{"compound": "CdSn₅Te₂S₄", "space_group": "C2/m, no. 12", "method": "WC", "remark": "doubtful: it includes the strain energy of another functional's geometry", "alloy formation enthalpy from the C2/m parent compounds CdSn₅Te₆ and CdSn₅S₆ [meV atom⁻¹]": 36.45}
{"compound": "CdSn5TeS5", "space_group": "Cm", "method": "PBEsol", "remark": "doubtful: the cell and its end members may not have kept one structure", "alloy formation enthalpy from the C2/m parent compounds CdSn₅Te₆ and CdSn₅S₆ [meV atom⁻¹]": 17.50}